Simulation summary

Compound  Space group  Functional  Resistivity times mean free path along worst axis [×10⁻¹⁶ Ω m²]
Ca11Pd4In9  Cmmm  r2SCAN  34.0
Ta3PtN (tantalum platinum nitride)  P21/m, No. 11  r2SCAN  28.8